compound & symmetry & case & method & 50% thermal conductivity accumulation frequency [1/cm] & 90% thermal conductivity accumulation frequency [1/cm] \\
\hline
orthorhombic Ca2Si & - & 600 K & DFT (r2SCAN) & 64 & 192 \\
rhombohedral Sb4Te3 & No. 166 & 300 K & r²SCAN+rVV10 & 44 & 111 \\
patronite VS4 & C2/c & at 300 K & r²SCAN+rVV10 & 60 & 138 \\
monoclinic MnPSe3 & No. 12 & 600 K & r²SCAN+rVV10 & 35 & 74 \\
orthorhombic barium aluminum sulfide (BaAl2S4) & No. 66 & 300 K & r²SCAN+rVV10 & 78 & 256 \\
hexagonal chromium molybdenum sulfide (CrMoS4) & No. 187 & 300 K & r²SCAN+rVV10 & 99 & 173 \\
La2ScAlS6 & P21/c & at 600 K & DFT (r2SCAN) & 49 & 238 \\
Gd2W3O12 & C2/c & at 600 K & DFT (r2SCAN) & 42 & 447 \\
cubic bismuth rhodium selenide (BiRhSe) & No. 198 & 300 K & DFT (r2SCAN) & 49 & 93 \\
AgGaGeO4 & I-4 & at 600 K & DFT (r2SCAN) & 38 & 167 \\
MgCoCr4O8 & F-43m & at 300 K & r²SCAN+U & 85 & 166 \\
monoclinic sodium neodymium osmium oxide (NaNd2OsO6) & No. 14 & 300 K & DFT (r2SCAN) & 48 & 130 \\
KNaNdTaO5 & P4/nmm & at 300 K & DFT (r2SCAN) & 46 & 259 \\
Sr5Ta4O15 & P-3c1 & at 600 K & DFT (r2SCAN) & 64 & 277 \\
cubic cobalt palladium oxide (Co2Pd2O7) & No. 227 & 600 K & r²SCAN+U & 85 & 281 \\
BaSrV4N8 & P-31m & at 600 K & DFT (r2SCAN) & 62 & 360 \\
K3OI & Pm-3m & at 300 K & r²SCAN+rVV10 & 51 & 189 \\
tetragonal barium rhodium oxide (Ba2RhO4) & No. 142 & 300 K & DFT (r2SCAN) & 62 & 283 \\
tetragonal Zn2GaPN4 & No. 82 & 300 K & DFT (r2SCAN) & 79 & 132 \\
HfF4 & C2/c & at 300 K & DFT (r2SCAN) & 49 & 156 \\
orthoferrite TbFeO3 & - & 600 K & r²SCAN+U & 65 & 263 \\
monoclinic molybdenum oxide (MoO3) & No. 7 & 600 K & DFT (r2SCAN) & 88 & 370 \\
monoclinic rubidium strontium uranium oxide (Rb3Sr2UO6) & No. 12 & 300 K & r²SCAN+U & 52 & 348 \\
hexagonal chromium selenide (CrSe2) & No. 194 & 600 K & r²SCAN+rVV10 & 65 & 114 \\
rhombohedral palladium platinum sulfide (PdPt4S8) & No. 166 & 300 K & DFT (r2SCAN) & 49 & 169 \\
M'-type YTaO4 & - & 300 K & DFT (r2SCAN) & 74 & 298 \\
monoclinic LaGeS3 & No. 14 & 600 K & DFT (r2SCAN) & 34 & 82 \\
orthorhombic LuMnO3 & - & 300 K & r²SCAN+U & 63 & 394 \\
Ag2CuF6 & P21/c & at 300 K & DFT (r2SCAN) & 50 & 187 \\
tetragonal strontium telluride (SrTe2) & No. 140 & 300 K & r²SCAN+rVV10 & 42 & 83 \\
tetragonal Ga4SnSb2Te & No. 121 & 300 K & r²SCAN+rVV10 & 33 & 84 \\
trigonal nickel uranium oxide (NiU2O6) & No. 150 & 300 K & r²SCAN+U & 45 & 113 \\